ωB97X-D3(BJ) run on an intermediate of the gas-phase ligand exchange CuCl + BH3 → CuH + BH2Cl, singlet, with both the old and the new bonds finished: r_B–Cl (bond formed during the reaction) = 2.04 Å, B-Cl Mayer bond order (bond formed by the reaction) = 0.69
rev-vdW-DF2 run on Al adatom overlayer on Ru(0001), 1.02 nm² cell (remark: lies above a mixture of thinner and denser layers in rev-vdW-DF2) finished: work function for an areal density of 3.9 adsorbates per nm² = 4.53 eV, mean Bader partial charge summed over each adsorbate, at 3.9 adsorbates per square nanometer = 0.92 e, work function for an areal density of 5.9 adsorbates per nm² = 4.49 eV, mean Bader partial charge summed over each adsorbate, at 5.9 adsorbates per square nanometer = 0.90 e, work function for an areal density of 7.9 adsorbates per nm² = 4.56 eV, mean Bader partial charge summed over each adsorbate, at 7.9 adsorbates per square nanometer = 0.80 e
rev-vdW-DF2//r2SCAN+rVV10 run on clean W(110) surface, reaction HfCp(NMe2)3 → Hf(C5H5)(NMe2)2* + NMe2* (HfCp(NMe2)3 = (cyclopentadienyl)tris(dimethylamido)hafnium) at a full inhibitor layer of methanesulfonic acid (bound by MeSO3H → CH3SO3* + ½ H2; 6.1 per nm²), 1.48 nm² cell (remark: not checked against measurements; a surface atom is drawn up, over an unknown barrier; from a constrained structure, not a true saddle; its electronic state is in doubt) finished: ΔE_TS (vs. separated reactants) = 7.51 eV, barrier height measured from the adsorbed state = 8.23 eV, E_TS(inhibited) − E_TS(uninhibited), each at its best site = 9.89 eV
r2SCAN+rVV10 run on H-passivated Si(001)-2×1, band of the symmetric B-H stretch of BH2 bonded to two Si (one mode per cell) at the reacting site after the step BH3(g) + H* → BH2* + H2(g) (at a surface Si atom), 2.4 nm² cell (remark: the product may have lower forms) finished: average length of the bonds undergoing the stretching vibration = 1.206 Å, bond-projected interatomic force constant in Cartesian coordinates = 20.1 eV/Å²
ωB97X-D3(BJ) run on gaseous SnCl(NMe2)⁻, doublet, anion of: chloro(dimethylamido)tin finished: interatomic distance d(Sn-Cl) = 2.542 Å, interatomic distance d(Sn-N) = 2.107 Å, angle subtended at Sn by Cl and N = 94 °
ωB97M-V/C-PCM//B3LYP-D4 run on Ga–As bond cleavage in Ga(OH)2(H2O)-AsH2 (a cluster model of GaAs) by H2SO4 in aqueous solution, 3 further explicit waters, etchant at 1 mol/L, its parts already together, a path on which the metal first binds the new group (remark: this method missed its lab check; the metal has fewer neighbors than in many solids, so may react far more easily than its film; the metal may hold too few waters; ωB97M-V's barriers on metals are below measured ones) finished: activation free energy at 25 °C (largest rise from the reactants or any earlier minimum, on or off the pathway) = 86.5 kJ/mol, common logarithm of the transition-state theory (TST) rate per bond per second with 1 molar pre-associated etchant at 25 °C = -2.4
ωB97X-D3(BJ) run on gas-phase reaction Mo(cyclo[CH2CHCHCHCHCHCH])(CO)2 + SiH3NHSiH3 → MoH(cyclo[CH2CHCHCHCHCHCH])(N(SiH3)2)(CO)2, second reactant: a molecular model of an imide bridge; surface modeled: silicon nitride finished: H···N distance for the cleaved bond in the product = 3.59 Å, Mayer bond order between the formerly bonded H and N atoms in the product = 0.00, r_Mo–H (new bond, product geometry) = 1.69 Å, Mayer bond index for the Mo-H bond formed in the product = 0.80, r_Mo–N (new bond, product geometry) = 2.17 Å, Mayer bond index for the Mo-N bond formed in the product = 0.69
r2SCAN+rVV10 run on amorphous HfO2 with 6.7 OH per nm², reaction OH* + nPrCOOH → C4H7O2* + H2O (nPrCOOH = butanoic acid), 1.19 nm² cell (remark: one patch of a glass that a learned potential made; other bonds change too) finished: final-state (FS) bond length of the new Hf–O bond = 2.24 Å
transition-state theory on rev-vdW-DF2//r2SCAN+rVV10 run on pristine (100) surface of TiN, (2,4-dimethylpentadienyl)(ethylcyclopentadienyl)ruthenium adsorbed on a full inhibitor layer of pyridine (bound by pyridine → C5H4N* + ½ H2; 4.5 per nm²), 1.78 nm² cell, gas at 10 Pa (remark: not checked against measurements; with estimated vibrations) finished: log10 of the equilibrium fractional coverage by the intact molecule at 250 °C, ignoring reactions = -10.6
transition-state theory on ωB97M(2)//PBE0-D3(BJ) run on gas-phase reaction HfCl3(NMe2) → HfHCl3 + MeN=CH2 (remark: not checked against measurements; the saddle lies below the separated products) finished: decadic logarithm of k∞ in s⁻¹ at a temperature of 200 °C = -8.2, decadic logarithm of k∞ in s⁻¹ at a temperature of 300 °C = -4.4, decadic logarithm of k∞ in s⁻¹ at a temperature of 400 °C = -1.8
ωB97M-V/C-PCM//B3LYP-D4 run on aqueous cleavage of the Si-Si bond of SiH-Si at a corner of a ten-atom cage cut from silicon and capped with H, as on a (111) face (a cluster model of silicon) by F⁻, 3 further explicit waters, etchant at 1 mol/L, associative path (remark: this method missed its lab check) finished: effective activation Gibbs energy at 25 °C (maximum rise above the lowest preceding minimum, reactants included) = 99.4 kJ/mol, log10 of the per-bond transition state theory rate in s⁻¹ at 25 °C in 1 M etchant = -4.6
r2SCAN+rVV10 run on cluster of 2 Au atoms on Pt(111), lowest form found, unreacted with the surface (remark: this method missed its lab check; the program warned about an electronic state) finished: −E_form per atom of the adsorbed cluster, relative to isolated adatoms (positive = stable) = 0.08 eV, adatom detachment energy (one atom, final state an isolated adatom) = 0.17 eV, E_f/atom, referenced to the bulk metal = 0.38 eV, average energy per atom needed to remove all atoms of the cluster from the surface to vacuum as free atoms = 3.44 eV
optB88-vdW//r2SCAN+rVV10 run on clean Cu(111) surface, inhibitor layer of benzenethiol (bound by PhSH → C6H5S* + ½ H2), 1.48 nm² cell (remark: r2SCAN+rVV10 missed its lab check on layers' densities and losses; the full layer is bonded otherwise than a lone molecule) finished: θ_sat, until sites run out or further molecules gain over 1.2 eV less than the first = 5.4 molecules per nm²
GGA-PBEsol run on Ca/Zr co-substituted wurtzite AlN with cation-site fractions of 8.33% Ca and 8.33% Zr, stress-free, one quasi-random Al40Ca4Zr4N48 cell, single domain (remark: not checked against measurements) finished: piezoelectric stress constant e33 = 1.84 C/m², piezoelectric stress constant e31 = -0.69 C/m², piezoelectric stress constant e15 = -0.38 C/m², e31,eff of a substrate-clamped thin film = -1.50 C/m²
ωB97M-V/SMD//B3LYP-D4 run on aqueous SiH(SiH3)2-H + H2O reaction (Si-H cleavage, Si cluster model), no further explicit waters, etchant at 1 mol/L, direct path with no adduct (remark: this method missed its lab check; the change with temperature is unreliable) finished: effective activation Gibbs energy at 80 °C (maximum rise above the lowest preceding minimum, reactants included) = 184.7 kJ/mol, log10 of the Eyring rate constant per bond (s⁻¹) in pure water at 80 °C = -14.5, effective activation Gibbs energy at 160 °C (maximum rise above the lowest preceding minimum, reactants included) = 192.0 kJ/mol, log10 of the Eyring rate constant per bond (s⁻¹) in pure water at 160 °C = -10.2
GGA-PBEsol run on a 2-atom Ir cluster on bare RuAl(110), lowest heaped or upright form finished: minimum Ir-Ir interatomic distance in the cluster = 2.21 Å, nearest-neighbor distance to a surface Ru atom = 2.39 Å, overall charge state of the cluster from Bader charge analysis = -0.88 e, net Hirshfeld spin moment of the cluster = 0.8 Bohr magnetons, E_adh, frozen free-cluster reference (positive = bound) = 5.74 eV
r2SCAN+rVV10 run on methylated a-SiO2 slab modeling SiOCH, bearing 2.8 Si-CH3 groups and 1.4 OH groups per nm², tricarbonyl(trimethylenemethane)ruthenium adsorbed on a full inhibitor layer of butanoic acid (bound by nPrCOOH + OH* → C4H7O2* + H2O; 0.7 per nm²), 1.45 nm² cell (remark: not checked against measurements; one patch of a glass that a learned potential made; the slab may have a lower form) finished: adsorption energy for molecular (undissociated) adsorption, negative if favourable = -0.57 eV
CCSD(T)//ωB97X-D3(BJ) run on gas-phase dissociative ionization e⁻ + PH(iPr) → PH⁺ + iPr + 2 e⁻ (remark: not checked against measurements) finished: thermochemical threshold E_th(0 K) = 12.77 eV
r2SCAN+rVV10 run on amorphous sp²-bonded BN, reaction B-N + HF → B-F + H-N of one molecule with one B-N bond, at one 1.48 Å bond picked for a low transition state, with the attacked B bonded to 3 N, and the leaving N to 3 B at angles of 102° and 143° to the bond (remark: this method missed its lab check on reaction energies; the glass is a bond-switching model; other bonds change too) finished: reaction energy ΔE referenced to the isolated molecule and the bare glass, negative if favorable = -2.81 eV
rev-vdW-DF2 run on acac loss from adsorbed MoO(acac), giving MoO* + acac*, on Mo(111), acac: acetylacetonate (remark: this method puts whole depositions too far uphill) finished: reaction energy at infinite separation of the adsorbed species = -0.01 eV
HSE06 on r2SCAN geometries run on low-density a-InGaZnO4 model with ρ = 5.53 g·cm⁻³, Zn atom (bonded to 4 O; 3.43 Å from the defect) at an O vacancy holding two H (charge 0; as two H on metals; the missing O was bonded to 1 In and 2 Ga; nearest metals Ga at 1.6 Å, In at 2.2 Å, Ga at 2.5 Å, Zn at 2.9 Å and Ga at 3.6 Å) (remark: such values missed their lab check; a learned potential made the glass) finished: ⁶⁷Zn NMR quadrupolar coupling parameter C_Q = 14.8 MHz
PBE0-D3(BJ)//ωB97X-D3(BJ) run on the gas-phase dissociative ionization e⁻ + SnEtCl2 → SnCl2 + C2H5⁺ + 2 e⁻ (remark: not checked against measurements) finished: thermochemical threshold E_th(0 K) = 9.05 eV
ωB97M-V//PBE0-D3(BJ) run on gas-phase reaction Mo(NtBu)2Br2 → Mo(NtBu)2Br + Br finished: BDE_298 = 332.4 kJ/mol, Δ_rG (298 K, 1 bar) = 287 kJ/mol, Δ_rG (500 K, 1 bar) = 255 kJ/mol, Δ_rG (700 K, 1 bar) = 224 kJ/mol
RPBE//rev-vdW-DF2 run on SiF3N(CH3)2 adsorbed on Si-terminated C54-TiSi2(111) (remark: the same calculation in rev-vdW-DF2 missed its lab check) finished: E_ads (negative if bound) = 0.23 eV, formation energy with respect to gaseous CH4, NH3, SiH4, HF and H2 = -1.42 eV